{"formula": "Y4Cu2Ga5", "sg": "No. 10", "xc": "r2SCAN", "L*": 78, "a* coordinate in CIELAB color space": 1, "colour coordinate b*": 2, "CIE 1976 a,b chroma": 3}
{"formula": "Pd6AuZn3", "sg": "No. 11", "xc": "r2SCAN", "mean Pd Bader volume [Å³]": 15.9, "mean Au Bader volume [Å³]": 17.8, "mean Zn Bader volume [Å³]": 10.9}
{"formula": "TiVRh", "sg": "No. 65", "xc": "r2SCAN", "mean Ti Bader volume [Å³]": 9.9, "mean V Bader volume [Å³]": 12.9, "mean Rh Bader volume [Å³]": 20.4}
{"formula": "SrMg2PtSn", "sg": "I4mm", "xc": "r2SCAN", "reflectivity at 450 nm [%]": 52, "reflectivity at 550 nm [%]": 59, "reflectivity at 633 nm [%]": 57, "reflectivity at 650 nm [%]": 58}
{"formula": "KTlI2", "sg": "No. 166", "xc": "r2SCAN+rVV10 shifted to the HSE06 gap", "refractive index in the long-wavelength limit": 2.01, "ion-clamped dielectric constant": 4.06, "index of refraction n for 589 nm light": 2.10, "optical birefringence (λ → ∞)": 0.002, "double refraction for 589 nm light": 0.001, "Abbe no.": 16}
{"formula": "Ca4Al6WO16", "sg": "I-43m", "xc": "r2SCAN", "cohesive energy with SOC [eV atom⁻¹]": 6.24}
{"formula": "Ta4CoAs", "sg": "P4/mcc", "xc": "r2SCAN", "mean Ta Bader volume [Å³]": 16.2, "mean Co Bader volume [Å³]": 14.0, "mean As Bader volume [Å³]": 17.9}
{"formula": "La3Cu2In7", "sg": "No. 65", "xc": "r2SCAN", "imaginary part of the interband dielectric function at 3 eV": 11, "imaginary part of the interband dielectric function at 5 eV": 8.9}
{"formula": "Mg2FeCo3", "sg": "No. 166", "xc": "r2SCAN", "bulk modulus K [GPa]": 120}
{"formula": "Hf6GaAs2", "sg": "P-62m", "xc": "r2SCAN", "electronic density of states at the Fermi level N(EF) [per eV per atom]": 0.23}
{"formula": "CsBi(CO3)2", "sg": "C2/c", "xc": "HSE06", "theoretical bandgap energy [eV]": 5.76}
{"formula": "Li2EuYF8", "sg": "I-4", "xc": "r2SCAN", "theoretical bandgap energy [eV]": 1.07}
{"formula": "Bi4O5F2", "sg": "No. 4", "xc": "r2SCAN", "mean Bi Bader volume [Å³]": 21.0, "mean O Bader volume [Å³]": 13.3, "mean F Bader volume [Å³]": 16.1}
{"formula": "YbNi2P2", "sg": "No. 139", "xc": "r2SCAN", "σ_abs/V for a small spherical nanoparticle in water at λ = 400–700 nm [μm²/μm³]": 18, "σ_abs/V for a small spherical nanoparticle in water at λ = 700–1350 nm [μm²/μm³]": 8.0}
{"formula": "Au3InGaSn", "sg": "No. 11", "xc": "r2SCAN", "average Bader charge of Au [e]": -0.72, "average Bader charge of In [e]": 0.75, "average Bader charge of Ga [e]": 0.69, "average Bader charge of Sn [e]": 0.73}
{"formula": "Cs4Sc6CCl13", "sg": "No. 141", "xc": "r2SCAN+rVV10", "number of electrons in occupied 3p states per Cl atom": 5.6, "band center ε_3p − EF of occupied Cl states [eV]": -6.04}